DFT results

[LAK on r2SCAN geometries] low-density amorphous InGaZnO4 (4.75 g/cm³), In atom (bonded to 5 O; 3.87 Å from the defect) at interstitial H (charge +1; as a hydroxyl; nearest metals Zn at 2.4 Å, Ga at 2.5 Å, Zn at 2.7 Å, Zn at 3.3 Å and Zn at 3.3 Å) (remark: such values missed their lab check, which had only other elements; a learned potential made the glass; includes a lasting rearrangement of the glass): quadrupole coupling constant C_Q of ¹¹⁵In = -198 MHz